Calculated properties

1. CuAl2-type iron digermanide, (1 0 1) facet: r²SCAN surface energy 1.0 J/m²